- ordered W₀.₅Mo₀.₅Si₂(010) slab [Cmmm, orthorhombic], d_slab = 11.8 Å: PBE E_surf 2.40 J m⁻²
- ordered Cd₀.₅Hg₀.₅S(100) slab [Pca2₁, orthorhombic], d_slab = 7.2 Å: LDA (remark: doubtful: it includes the strain energy of another functional's geometry) E_surf 0.46 J m⁻²
- CsCl-type YAu(110) slab, d_slab = 12.7 Å: PBE mean NN distance 3.033 Å, slab thickness between the outermost nuclei 10.19 Å, shortest nearest-neighbor distance 2.973 Å
- beta-Si₃N₄ [P6₃/m, hexagonal], O_{N} center (site 1 of 2), on 1 of 16 sublattice sites: r2SCAN+D4 (remark: doubtful: it includes the strain energy of another functional's geometry) energy of substitution 1.69 eV
- GeSiO4 [Cmmm], (010) surface, 9.2 Å film: rigid-ion Morse (force field) E_surf 1.95 J m⁻²
- Cr3Si-type Mo₃Si: r2SCAN electronic density of states near the Fermi level (within about 0.4 eV) 0.446 states/eV per atom
- CoCu [R3̄m, rhombohedral]: r2SCAN total magnetic moment per atom 0.91 μB per atom
- corundum V₂O₃ [R3̄c, rhombohedral], F_{O} center, on 1 of 24 sublattice sites: PBEsol unit-cell parameter a 4.792 Å, unit-cell parameter c 14.26 Å, mean dopant–neighbour distance over the 4 closest atoms 2.108 Å, relative change in volume per atom 0.828 %
- Ga₃AsSb₂ [P3m1, trigonal]: LAK (remark: doubtful) electronic density of states near the Fermi level (within about 0.4 eV) 0.027 states/eV per atom
- Mo₂S₂SeTe [P3m1, trigonal], Br_{Se} center, on 1 of 4 sublattice sites: r2SCAN+rVV10 (remark: doubtful: it includes the strain energy of another functional's geometry) energy of substitution 1.09 eV
- BiTeCl [P6₃mc, hexagonal], freestanding sheet, 3-layer-thick film: PBE+D3 cleavage energy 0.34 J m⁻²
- ordered Zr₀.₅Ti₀.₅O₂(100) slab [I4̄m2, tetragonal], d_slab = 3.9 Å: r2SCAN+D3(BJ) VBM depth below vacuum 7.49 eV
- InGaAsBi [Pmm2], neutral Bi vacancy, under +2.4% of biaxial strain in the (100) plane ({100} on the underlying tetragonal axes), 32-atom cell: PBE electronic density of states near the Fermi level (within about 0.4 eV) 0.210 states/eV per atom
- Pt₂Ni₃Cu, (001) slab, t_film ≈ 12 Å, surface ∥ parent {101}_tet: LDA (remark: doubtful) E_vac − EF 5.79 eV
- WC-type NbN [P-6m2], (11-20) surface, 7.3 Å film: r2SCAN E_surf 3.18 J m⁻²
- V₆OsGe [Pm3̄, cubic], Ga_{Ge} center, on 1 of 4 sublattice sites: PET-OMAD-S (machine-learned potential) energy of substitution 0.62 eV
- ZrV₂W₃Si₃ [Amm2, orthorhombic]: PBE calculated electronic band gap 0.00 eV
- 1T-HfS₂: PET-OMAD-S+D3(BJ) (machine-learned potential) atomic volume 20.3 A^3/atom
- HfTiW4 [F-43m], neutral Hf-on-W antisite, 24-atom cell: PBE electronic density of states near the Fermi level (within about 0.4 eV) 0.557 states/eV per atom
- rock-salt PbSe(001) slab [Fm3̄m, cubic], d_slab = 18.5 Å: r2SCAN electron affinity 3.54 eV [measured: PbSe (Fm-3m): electron affinity 4.2 eV]
- In₅GaPAs₅ [Cm, monoclinic]: WC E_f -0.21 eV per atom
- B2 MnZn [Pm3̄m, cubic], Au_{Zn} center, on 1 of 16 sublattice sites: PBE unit-cell parameter a 3.033 Å, mean dopant–neighbour distance over the 8 closest atoms 2.684 Å, relative change in volume per atom 1.228 %
- ZrSiC₂ [P3m1, trigonal], neutral V_{Si} center (site 2 of 2), 32-site supercell: SCAN calculated largest spacing between adjacent energy levels near the Fermi level 1.112 eV, calculated E_gap (HOMO-LUMO) 1.112 eV
- ordered PtSe₀.₂₅S₁.₇₅ [P3m1, trigonal]: HSE06 calculated electronic band gap 0.97 eV